When Zn2Sn3O8 [C2/m] is calculated with r2SCAN shifted to the HSE06 gap, the long-wavelength refractive index is 1.91, the high-frequency relative permittivity is 3.66, the refractive index at a wavelength of 589 nm is 1.95, the optical anisotropy Δn in the long-wavelength limit is 0.058, the birefringence at 589 nm is 0.054 and the Abbe number is 31. We ran r2SCAN meta-GGA on AgTeO4 [Pca21] and found that its 4d-projected electron count per Ag site in the occupied bands is 9.4, its mean energy of the filled silver 4d states measured from the valence band edge is -3.01 eV, its 5s-projected electron count per Te site in the occupied bands is 0.7, its mean energy of the filled tellurium 5s states measured from the valence band edge is -10.81 eV, its 5p-projected electron count per Te site in the occupied bands is 1.3 and its mean energy of the filled tellurium 5p states measured from the valence band edge is -6.75 eV. We ran r2SCAN shifted to the HSE06 gap on ZnInON [Pca21] and found that its n (E ∥ a, λ = 589 nm) is 2.41, its RI at 589 nm (along b) is 2.41 and its refractive index along the c axis at 589 nm is 2.46. We ran r2SCAN meta-GGA on CaLu2 [Fd-3m] and found that its avg. Bader vol. (Ca) is 17.9 Å^3 and its avg. Bader vol. (Lu) is 42.8 Å^3. When SnSbAsSe [R3m] is calculated with r2SCAN+rVV10, the avg. Bader vol. (Sn) is 34.0 Å^3, the avg. Bader vol. (Sb) is 35.9 Å^3, the avg. Bader vol. (As) is 34.0 Å^3 and the avg. Bader vol. (Se) is 36.3 Å^3. When MgNiPd4Ga2 [P4/mmm] is calculated with r2SCAN meta-GGA, the first-neighbor distance r(Ni–Pd) is 2.63 Å, the first-neighbor distance r(Pd–Ga) is 2.63 Å and the first-neighbor distance r(Mg–Pd) is 2.69 Å. When SrCo3Ga2 [P6/mmm] is calculated with r2SCAN meta-GGA, the colour parameter L* is 75, the a* coordinate in CIELAB color space is 4, the CIE 1976 b* coordinate is 10 and the CIE 1976 a,b chroma is 11. We ran r2SCAN meta-GGA on Mg4NbRh5 [P4/mmm] and found that its modulus of elasticity in shear is 63.5 GPa, its elastic modulus is 164 GPa, its Poisson's ratio is 0.29, its mass density is 7.73 g/cm^3, its incompressibility K is 133 GPa and its universal elastic anisotropy (A_U) is 0.27. We ran r2SCAN meta-GGA on LaCo2Ga2 [I4/mmm] and found that its 4s-projected electron count per Ga site in the occupied bands is 1.2, its occupied Ga 4s band centre relative to E_F is -6.71 eV, its 4p-projected electron count per Ga site in the occupied bands is 2.4 and its occupied Ga 4p band centre relative to E_F is -2.55 eV. When Bi2WO4(TeO3)2 [C2/c] is calculated with r2SCAN+SOC, the spin splitting of the valence band is 0.00 meV, the k-linear spin-splitting coefficient of the valence band is 0.00 eV Å, the CB spin splitting is 0.00 meV and the conduction band spin splitting parameter α_c is 0.00 eV Å. We ran r2SCAN meta-GGA on SrPH [R3m] and found that its ΔE_f is -0.9 eV/atom. When Ba2TiAs2 [Ibam] is calculated with HSE06 hybrid DFT, the calculated energy band gap is 0.0 eV. When TeSe [P1] is calculated with r2SCAN+rVV10, the avg. Bader vol. (Te) is 32.3 Å^3 and the avg. Bader vol. (Se) is 28.1 Å^3. We ran r2SCAN+U shifted to the HSE06 gap on KCaCeBr6 [P-31c] and found that its long-wavelength refractive index is 1.62, its high-frequency relative permittivity is 2.62, its refractive index at a wavelength of 589 nm is 1.64, its optical anisotropy Δn in the long-wavelength limit is 0.017, its birefringence at 589 nm is 0.018 and its Abbe number is 50. When WRhPd [Cmcm] is calculated with r2SCAN meta-GGA, the avg. Bader vol. (W) is 13.8 Å^3, the avg. Bader vol. (Rh) is 14.9 Å^3 and the avg. Bader vol. (Pd) is 14.9 Å^3. We ran r2SCAN meta-GGA on IrPd [Pmmn] and found that its Pd-site V_zz is 1.61 ×10²¹ V/m², its electric field gradient asymmetry η at the palladium nucleus is 0.66, its Pd quadrupolar coupling constant C_Q (absolute value) is 25.7 MHz and its highest-frequency Pd NQR line is 7.18 MHz. We ran HSE06 hybrid DFT on TlCoGaO4 [Imma] and found that its calculated energy band gap is 1.4 eV. When Sc2TiP3 [C2/m] is calculated with r2SCAN meta-GGA, the ε′(633 nm) is 7.8 and the ε_2 at 633 nm is 13. We ran HSE06 hybrid DFT on SrSb3Se6 [P21/m] and found that its calculated energy band gap is 0.0 eV. We ran r2SCAN shifted to the HSE06 gap on Cs2PdF4 [P4/mmm] and found that its long-wavelength refractive index is 1.53, its high-frequency relative permittivity is 2.33, its refractive index at a wavelength of 589 nm is 1.54, its optical anisotropy Δn in the long-wavelength limit is 0.028, its birefringence at 589 nm is 0.029 and its Abbe number is 52. We ran r2SCAN meta-GGA on Sr2PtIn [Amm2] and found that its unscreened Drude plasma energy is 3.71 eV, its minimum unscreened plasma energy over polarizations is 2.28 eV, its lowest-energy plasmon is 6.47 eV, its −ε′/ε″ (633 nm) is 0.51, its solar absorptivity of the opaque material is 43 % and its fraction of daylight transmitted by a 10-nm-thick film is 47 %. When SrCo3B2 [P6/mmm] is calculated with r2SCAN meta-GGA, the 3d-projected electron count per Co site in the occupied bands is 7.9, the occupied Co 3d band centre relative to E_F is -1.95 eV, the 2p-projected electron count per B site in the occupied bands is 2.7 and the occupied B 2p band centre relative to E_F is -3.85 eV. When LaMnN2 [Pmmn] is calculated with r2SCAN meta-GGA, the bandgap pressure coefficient α_P is -9.8 meV/GPa, the calculated ∂E_g/∂(ln V) is 1.57 eV, the calculated direct band gap deformation potential ∂E_g,dir/∂ln V is 1.10 eV, the d ln M/d ln V is 0.48 and the incompressibility K is 160 GPa. We ran r2SCAN meta-GGA on Hf3Rh2Zn3 [P-62m] and found that its elastic stiffness constant C11 is 174 GPa, its elastic stiffness constant C12 is 104 GPa, its elastic stiffness constant C13 is 118 GPa, its elastic stiffness constant C33 is 175 GPa and its elastic stiffness constant C44 is 68.6 GPa. We ran r2SCAN meta-GGA on CsNa2Si17 [Fd-3m] and found that its modulus of elasticity in shear is 59.1 GPa, its elastic modulus is 143 GPa, its Poisson's ratio is 0.21, its mass density is 2.70 g/cm^3, its incompressibility K is 81.3 GPa and its universal elastic anisotropy (A_U) is 0.00. We ran r2SCAN meta-GGA on Gd4TiO4Te4 [C2/m] and found that its cell volume per atom is 22 Å^3/atom. When La2Cu3Sn6 [Cmcm] is calculated with r2SCAN meta-GGA, the calculated E_g (with SOC) is 0.00 eV. When K3GaBi2 [Ibam] is calculated with r2SCAN+SOC, the spin splitting of the valence band is 0.00 meV, the k-linear spin-splitting coefficient of the valence band is 0.00 eV Å, the CB spin splitting is 0.00 meV and the conduction band spin splitting parameter α_c is 0.00 eV Å. When Li4Ni7O14 [P-1] is calculated with r2SCAN+U, the net magnetization is 0.0 μB/atom. We ran r2SCAN meta-GGA on La6Ni6P17 [I-43m] and found that its N_5d(E_F) of La in states/(eV·La atom) is 0.29, its N_4f(E_F) of La in states/(eV·La atom) is 0.030, its N_3d(E_F) of Ni in states/(eV·Ni atom) is 0.32 and its N_3p(E_F) of P in states/(eV·P atom) is 0.096. When Ba8AuSn2 [C2/m] is calculated with r2SCAN meta-GGA, the first-neighbor distance r(Ba–Au) is 3.46 Å and the first-neighbor distance r(Ba–Sn) is 3.53 Å. When perovskite-type DyRh3B is calculated with r2SCAN meta-GGA, the first-neighbor distance r(Rh–B) is 2.08 Å and the first-neighbor distance r(Dy–Rh) is 2.95 Å.